Ge₃Se₄ (No. 12), (110) face, 10.7 Å film | DFT (r2SCAN) | near-Fermi-level density of states (DOS, window half-width ≈ 0.2 eV): 0.209 states/eV per atom
Ag4Al3 (Cm) | hybrid DFT (HSE06) | near-Fermi-level density of states (DOS, window half-width ≈ 0.2 eV): 0.265 states/eV per atom